orthorhombic ZrVO$_{3}$ (space group #33) was studied in r²SCAN+U, where its largest atomic magnetic moment equals 2.11 μB, its saturation magnetization equals 0.00 T and its energy of the lowest non-ferromagnetic order relative to the ferromagnetic state equals -24 meV per magnetic atom.

Within r2SCAN, monoclinic ordered FeSn$_{0.5}$Ge$_{0.5}$ (space group #4) is found to have a largest atomic magnetic moment of 2.62 μB, a saturation magnetization of 0.00 T, an absolute spin polarisation at the Fermi level of 0.00 % and an energy of the lowest non-ferromagnetic order relative to the ferromagnetic state of -15 meV per magnetic atom.

Within HSE06+D3, triclinic Mn$_{2}$GeSe$_{5}$ (space group #2) (remark: the magnetic order is undecided) is found to have a largest atomic magnetic moment of 4.02 μB and a saturation magnetization of 0.00 T.

Ba11Fe6O8(AsO3)2(AsO4)6 (space group C2) was studied in r2SCAN, where its largest atomic magnetic moment equals 3.47 μB, its saturation magnetization equals 0.00 T and its energy of the lowest non-ferromagnetic order relative to the ferromagnetic state equals -378 meV per magnetic atom.